Formula  Space group  Case  Method  Remark  Result
magnesium yttrium nitride MgY3N  R-3c, no. 167  (10-10) facet, t_film = 5.9 Å  DFT-HSE06  doubtful: it includes the strain energy of another functional's geometry  surface formation energy 1.2 J/m²
PbSnSSe  R3m  (11-20) surface, 8.4 Å film  MACE-MPA-0 (machine-learned potential)  doubtful: the cells may differ in a second way, such as a distortion that only some of them made, so their differences needn't come from the stated change  surface formation energy 0.2 J/m²
lutetium zinc oxide Lu2ZnO4  C2/m, no. 12  neutral V_{O} (site 2 of 4), 28-atom supercell, referenced to the pure elements  r2SCAN+D3(BJ)  -  formation energy E_f 5.5 eV
TiRu3RhAl3  P4mm  Mn substituting for Ti, 1 in 4  DFT-HSE06  doubtful  substitutional energy 1.9 eV
indium gallium aluminum arsenide In3GaAl4As8  Pm, no. 6  -  MACE-MPA-0 (machine-learned potential)  -  K0 64 GPa
Ca-Ir-Sn compound Ca3IrSn3  P-1, no. 2  neutral Ca_{i}, 28-atom supercell, referenced to the pure elements  DFT-HSE06  doubtful: it includes the strain energy of another functional's geometry  formation energy E_f 1.3 eV
W3TaS7Te  P3m1, no. 156  neutral S_{i}, 36-atom simulation cell  r2SCAN+SOC  doubtful: the cells may differ in a second way, such as a distortion that only some of them made, so their differences needn't come from the stated change  average DOS within approximately ±0.4 eV of the Fermi level 0.198 states/eV per atom
InNb4C2P  P-6m2, no. 187  (11-20) facet, t_film = 6.4 Å  DFT-r2SCAN  -  surface formation energy 2.4 J/m²
Na3H2I  Immm, no. 71  -  DFT-HSE06  -  calculated band gap Eg 4.6 eV
SnCaSeS  I-4m2, no. 119  -  WC  -  average volume per atom 25 Å³ per atom
Co2Te2ClBr  Pmm2  sheet, 2 layers  DFT-r2SCAN  -  average DOS within approximately ±0.2 eV of the Fermi level 0.315 states/eV per atom; maximum local spin moment 0.362 Bohr magnetons
MoTaS3Se  P3m1, no. 156  neutral V_{Mo} (next to 3 S and 3 Se), 36-atom supercell, referenced to the pure elements  MACE-MPA-0 (machine-learned potential)  doubtful: it includes the strain energy of another functional's geometry  formation energy E_f 4.3 eV
calcium lead titanium oxide CaPbTi2O6  Amm2, no. 38  -  DFT-r2SCAN  -  calculated largest gap near EF 2.640 eV; calculated highest occupied to lowest unoccupied eigenvalue gap 2.640 eV
indium gallium nitride In2GaN3  P-3m1, no. 164  -  DFT-r2SCAN  -  calculated lowest direct bandgap 1.065 eV
hafnium gallium nitride Hf3GaN  Cmcm, no. 63  (110) facet, t_film = 9.5 Å  DFT-r2SCAN  -  mean nearest-neighbour distance 2.287 Å; vertical distance between the film's topmost and bottommost nuclei 8.403 Å; minimum distance between any two atoms 2.057 Å
Y-Ag-Sn compound Y2AgSn  P4/mmm, no. 123  -  r2SCAN+SOC  -  average DOS within approximately ±0.4 eV of the Fermi level 0.721 states/eV per atom